Calculated properties

[HSE] alpha-Al2O3 [R-3c], C on O's site next to a vacancy of O, charge -1, spin 1/2, about C1 symmetry, nucleus: Al with 5 O at 1.85 to 1.99 Å, 3.27 Å from the atom with the most spin: e²qQ/h of ²⁷Al = 6.15 MHz, nuclear quadrupole coupling asymmetry η = 0.23, Voronoi spin population of the atom = 0.187 electrons, PAW-sphere s spin population of the atom = 0.022 electrons, p-projected spin magnetization within the atom's PAW sphere = 0.027 electrons, d-orbital spin population in the atom's PAW sphere = 0.007 electrons
[PBEsol on HSE06 geometries] wurtzite AlN [P63mc], Si on N's site, charge +1, spin 1, about Cs symmetry, nucleus: Al with 4 N at 1.86 to 2.27 Å and 1 Si at 2.41 Å, 2.41 Å from the atom with the most spin: e²qQ/h of ²⁷Al = 13.9 MHz, Voronoi spin population of the atom = 0.103 electrons